First-principles data

harmonic transition-state theory on RPBE//rev-vdW-DF2 predicts that the reaction Sc(N(CH3)2)3* → Sc(N(CH3)2)2* + N(CH3)2* on Al/Sc-terminated Al3Sc(111) has a log10(k1/s⁻¹), forward step, T = 200 °C of 8.8, a log10(k1/s⁻¹), forward step, T = 300 °C of 9.6, a log10(k1/s⁻¹), forward step, T = 400 °C of 10.2, a log10 of the reverse rate coefficient in s⁻¹ per surface site at 300 °C, for unit coverages of the reacting species of 11.6 and a log10 of the fraction of gas-phase collisions with the surface that lead to reaction at 300 °C of -4.5.

harmonic transition-state theory on r2SCAN+rVV10//rev-vdW-DF2 predicts that the reaction SiHN(C(CH3)(NCH3))(CH3)* → Me-amd* + SiH* on Co/Si-terminated CoSi(100) (Me-amd: N,N'-dimethylacetamidinate) (remark: the same calculation in rev-vdW-DF2 missed its lab check on barriers; the slab's lower magnetic state isn't used) has a log10(k1/s⁻¹), forward step, T = 200 °C of 12.1, a log10(k1/s⁻¹), forward step, T = 300 °C of 12.2, a log10(k1/s⁻¹), forward step, T = 400 °C of 12.3 and a log10 of the reverse rate coefficient in s⁻¹ per surface site at 300 °C, for unit coverages of the reacting species of 9.2.

harmonic transition-state theory on optB88-vdW//rev-vdW-DF2 predicts that the surface reaction HCOOH(ads) + Cl(ads) → HCOO(ads) + HCl(ads) on Rh(211) (remark: the same calculation in rev-vdW-DF2 missed its lab check on barriers; freeing the products takes more than this barrier; a reactant or product has no intact minimum) has a log10 k_fwd (s⁻¹ per site, unit coverages) at 200 °C of 4.5, a log10 k_fwd (s⁻¹ per site, unit coverages) at 300 °C of 6.0 and a log10 k_fwd (s⁻¹ per site, unit coverages) at 400 °C of 7.0.

harmonic transition-state theory on optB88-vdW//rev-vdW-DF2 predicts that the reaction MoCl2* → MoCl* + Cl* on Mo(321) (remark: the same calculation in rev-vdW-DF2 missed its lab check on barriers) has a log10(k1/s⁻¹), forward step, T = 200 °C of 11.2, a log10(k1/s⁻¹), forward step, T = 300 °C of 11.5, a log10(k1/s⁻¹), forward step, T = 400 °C of 11.7 and a log10 of the reverse rate coefficient in s⁻¹ per surface site at 300 °C, for unit coverages of the reacting species of 8.3.

harmonic transition-state theory on rev-vdW-DF2 predicts that the reaction Ni(iPr-amd)* → Ni(CH3CH(CH3)NC(CH2)NCH(CH3)CH3)* + H* on Ni/Si-terminated NiSi(111) (iPr-amd: N,N'-diisopropylacetamidinate) (remark: this method missed its lab check on barriers) has a log10(k1/s⁻¹), forward step, T = 200 °C of -2.4, a log10(k1/s⁻¹), forward step, T = 300 °C of 0.1, a log10(k1/s⁻¹), forward step, T = 400 °C of 1.9 and a log10 of the reverse rate coefficient in s⁻¹ per surface site at 300 °C, for unit coverages of the reacting species of 0.6.

harmonic transition-state theory on optB88-vdW//rev-vdW-DF2 predicts that the loss of one I atom from adsorbed CH3CH2I to the Ru(0001) surface, leaving C2H5* and I* (remark: the same calculation in rev-vdW-DF2 missed its lab check on barriers; further bonds break past the saddle) has a log10(k1/s⁻¹), forward step, T = 200 °C of 12.6, a log10(k1/s⁻¹), forward step, T = 300 °C of 12.7, a log10(k1/s⁻¹), forward step, T = 400 °C of 12.7, a log10 of the reverse rate coefficient in s⁻¹ per surface site at 300 °C, for unit coverages of the reacting species of -0.3 and a log10 of the fraction of gas-phase collisions with the surface that lead to reaction at 300 °C of 0.0.

harmonic transition-state theory on rev-vdW-DF2 predicts that the surface reaction CCCHO(ads) + O(ads) → CCCO(ads) + OH(ads) on Cu(111) (remark: this method missed its lab check on barriers) has a log10 k_fwd (s⁻¹ per site, unit coverages) at 200 °C of 5.5, a log10 k_fwd (s⁻¹ per site, unit coverages) at 300 °C of 6.8, a log10 k_fwd (s⁻¹ per site, unit coverages) at 400 °C of 7.8 and a log10 of the reverse rate coefficient in s⁻¹ per surface site at 300 °C, for unit coverages of the reacting species of 3.4.

harmonic transition-state theory on rev-vdW-DF2 predicts that the HCl* + O* -> OH* + Cl* step on the Ir(111) slab (remark: this method missed its lab check on barriers) has a log10 k_fwd (s⁻¹ per site, unit coverages) at 200 °C of 11.0, a log10 k_fwd (s⁻¹ per site, unit coverages) at 300 °C of 11.1, a log10 k_fwd (s⁻¹ per site, unit coverages) at 400 °C of 11.1 and a log10 of the reverse rate coefficient in s⁻¹ per surface site at 300 °C, for unit coverages of the reacting species of 5.4.

harmonic transition-state theory on optB88-vdW//rev-vdW-DF2 gives the breakup of surface-bound CH3F into surface-bound CH3 and F fragments on (021)-oriented, Si-terminated C49 TiSi2 (crystal axes chosen so that a < c < b) (remark: the same calculation in rev-vdW-DF2 missed its lab check on barriers) a log10(k1/s⁻¹), forward step, T = 200 °C of 4.2, a log10(k1/s⁻¹), forward step, T = 300 °C of 5.7, a log10(k1/s⁻¹), forward step, T = 400 °C of 6.7, a log10 of the reverse rate coefficient in s⁻¹ per surface site at 300 °C, for unit coverages of the reacting species of -14.1 and a log10 of the fraction of gas-phase collisions with the surface that lead to reaction at 300 °C of -6.5.

harmonic transition-state theory on r2SCAN+rVV10//rev-vdW-DF2 gives the reaction Ir(acac)(CO)* → Ir(CO)* + acac* on Al/Ir-terminated IrAl(110) (acac: acetylacetonate) (remark: the same calculation in rev-vdW-DF2 missed its lab check on barriers; the barrier may be far too high, as the path may not begin at the reactant's lowest pose) a log10(k1/s⁻¹), forward step, T = 200 °C of 3.3, a log10(k1/s⁻¹), forward step, T = 300 °C of 5.3, a log10(k1/s⁻¹), forward step, T = 400 °C of 6.7 and a log10 of the reverse rate coefficient in s⁻¹ per surface site at 300 °C, for unit coverages of the reacting species of 6.7.

harmonic transition-state theory on optB88-vdW//rev-vdW-DF2 gives CH2CHCH2* → CH2CHCH* + H* on Si-terminated CoSi2(111) with 16.1 Si/nm² preadsorbed (surface cell area 1.12 nm²) (remark: the same calculation in rev-vdW-DF2 missed its lab check on clean surfaces' barriers) a log10(k1/s⁻¹), forward step, T = 200 °C of -0.1, a log10(k1/s⁻¹), forward step, T = 300 °C of 2.4, a log10(k1/s⁻¹), forward step, T = 400 °C of 4.2 and a log10 of the reverse rate coefficient in s⁻¹ per surface site at 300 °C, for unit coverages of the reacting species of 1.2.

harmonic transition-state theory on r2SCAN+rVV10//rev-vdW-DF2 predicts that the reaction Ti(NH2)Cl4* → Ti(NH)Cl4* + H* on N/Ti-terminated TiN(100) (remark: the same calculation in rev-vdW-DF2 missed its lab check on barriers) has a log10(k1/s⁻¹), forward step, T = 200 °C of -0.1, a log10(k1/s⁻¹), forward step, T = 300 °C of 2.1, a log10(k1/s⁻¹), forward step, T = 400 °C of 3.7 and a log10 of the reverse rate coefficient in s⁻¹ per surface site at 300 °C, for unit coverages of the reacting species of 6.8.